DFT results

MgCu2 (Fd-3m) / r2SCAN meta-GGA / computed energy band gap 0.00 eV [lab value: band gap = 0 eV (metallic, no gap)]
rhombohedral TlOCl (R-3m) / r2SCAN+rVV10 / computed energy band gap 1.18 eV
hexagonal Cu3PS4 (P63mc) / HSE06 hybrid DFT / computed energy band gap 1.57 eV
orthorhombic Zn2ScO2N (Cmcm) / HSE06+D3 / computed energy band gap 2.89 eV
B2 ZrZn / r2SCAN meta-GGA / computed energy band gap 0.00 eV
orthorhombic GaTeI (Pnnm) / HSE06 hybrid DFT / computed energy band gap 2.37 eV
Rb2LiLuCl6 (I4/m) / HSE06 hybrid DFT / computed energy band gap 6.81 eV
trigonal Cs2TiF6 (P-3m1) / DD-r2SCANH with spin-orbit coupling / computed energy band gap 10.37 eV
tetragonal CdAl2Te4 (I-42m) / HSE06+D3 / computed energy band gap 2.21 eV
monoclinic K2Cu9S6 (C2) / r2SCAN meta-GGA / computed energy band gap 0.00 eV
rhombohedral La2Ir3Al (R-3m) / DFT (PBE) / computed energy band gap 0.00 eV
monoclinic Pb(AsF6)F3 (C2/c) / HSE06 hybrid DFT / computed energy band gap 2.44 eV
Al4Te3S3 (Cm) / r2SCAN+rVV10 / computed energy band gap 2.75 eV
NbVO5 (Cm) / r2SCAN+D4 / computed energy band gap 2.09 eV
monoclinic CrMoO6 (Pm) / r2SCAN+U / computed energy band gap 2.45 eV
cubic TiCoCuSn (F-43m) / HSE06 hybrid DFT / computed energy band gap 0.00 eV
BaScF5 (C2/m) / r2SCAN meta-GGA / computed energy band gap 6.81 eV
Er2(C2O4)(HPO3)2·4H2O (P-1) / HSE06 hybrid DFT (remark: 4f levels left out) / computed energy band gap 5.62 eV
Ba2CuO2Br (R-3m) / HSE06 hybrid DFT / computed energy band gap 3.82 eV
In2TeO6 (P321) / HSE06 hybrid DFT / computed energy band gap 3.17 eV
tetragonal CsPd2Si2 (I4/mmm) / DFT (PBE) / computed energy band gap 0.00 eV
BaYCuTe3 (Cmcm) / HSE06 hybrid DFT / computed energy band gap 1.17 eV
monoclinic Ni4Sb (C2/c) / r2SCAN meta-GGA / computed energy band gap 0.00 eV
hexagonal CsPt2 (P6/mmm) / DFT (PBEsol) / computed energy band gap 0.00 eV